Computed values

## hydroxyl-terminated bixbyite In2O3(111) with 3.4 bridging OH groups per square nanometer, surface In atom (bonded to 5 O; 1.4 Å below the adsorbate-free surface's top heavy atom) beside the adsorbed product of the step O-InMe2* + O3 → O-InMe(CH2-OOOH)* (earlier: InMe3 binds at O-H and loses Me as CH4), at a coverage of 0.56/nm²
r2SCAN on r2SCAN+rVV10 geometries results
remark: the product may have lower forms
Bader charge of In (ground state): 1.93 e
Bader charge of In (with the core hole, counting its charge): 2.34 e